Calculations on AlGaB2N4 (Pmm2) with hybrid DFT (HSE06) yield a calculated smallest valence-to-conduction band gap at the same k-point of 4.049 eV.
With DFT (PBE), we obtain for Mo6GaAs (Pm-3) a density ρ of 9.802 g/cc, a mean distance to the closest neighbouring atom of 2.553 Å, a unit-cell parameter a of 4.960 Å and a mean Ga-site bond distance (CN = 12) of 2.773 Å.
Calculations on disilver fluoride (Ag2F) (P-3m1) with r2SCAN+rVV10 yield a DOS near E_F (about ±0.2 eV) of 0.111 states/eV per atom.
Calculations on Al2Cu2Pd2Au3 (P3m1) with SevenNet-0 (machine-learned potential) yield a second-order elastic constant C11 of 172.0 GPa, a second-order elastic constant C12 of 150.9 GPa, a second-order elastic constant C13 of 115.9 GPa, a second-order elastic constant C33 of 170.0 GPa and a second-order elastic constant C44 of -28.11 GPa.
With DFT-LDA, we obtain for Co7Ge2Si2 (P3m1) (+2% biaxial strain in the (10-10) plane, other dimensions held) a DOS near E_F (about ±0.4 eV) of 1.116 states/eV per atom, a spin polarisation in the vicinity of the Fermi level of -14.62 %, a largest on-site spin moment of 0.594 μ_B and an average in-plane stress (tensile positive) of 8.689 GPa.
With DFT-LDA, we obtain for Mo2TaTi (Pmmm) a calculated electronic band gap of 0.0 eV.
With DFT-LDA, we obtain for NbSSe (P-3m1) a DOS near E_F (about ±0.2 eV) of 0.893 states/eV per atom.
With SCAN, we obtain for FeCoZnSi (F-43m) a net spin moment of 1.0 μ_B/atom.
With MACE-MPA-0 (machine-learned potential), we obtain for NbSi3C4 (P-4m2) an enthalpy of formation of -0.1 eV/atom.
With DFT (PBEsol), we obtain for FeCoMnNi (Pmmm) (remark: without LO-TO splitting) a highest-frequency Γ mode without LO–TO splitting of 307 cm⁻¹.
Calculations on ZrTaSe2Te2 (Cm) with DFT (PBE) (remark: doubtful: it includes the strain energy of another functional's geometry) yield an enthalpy of formation of -0.8 eV/atom.
With DFT (PBEsol), we obtain for Rb2CaH4 (I4/mmm) (remark: without LO-TO splitting) a highest-frequency Γ mode without LO–TO splitting of 1177 cm⁻¹.
Calculations on MoFeCuIn (P4mm) with PET-OMat-S (machine-learned potential) (remark: without LO-TO splitting) yield a highest-frequency Γ mode without LO–TO splitting of 256 cm⁻¹.
With DFT (PBE), we obtain for HfSiC2 (P63mc) a density ρ of 7.223 g/cc, a mean distance to the closest neighbouring atom of 1.977 Å, a unit-cell parameter a of 3.308 Å and a mean Hf-site bond distance (CN = 4) of 2.136 Å.
Calculations on SnSTe (P3m1) (at 4 GPa) with PBE+D3(BJ) yield a unit-cell parameter a of 3.821 Å, a c-axis length of 22.80 Å, a density ρ of 6.416 g/cc, a mean distance to the closest neighbouring atom of 2.742 Å, a d_min(Te–first shell) of 2.887 Å and a first-shell Te bond distance (max.) of 2.929 Å.
Calculations on Al2CTe (R3m) with SevenNet-l3i5 (machine-learned potential) yield a lowest ω_opt(Γ) (< 0 if imaginary) of 97.31 cm⁻¹.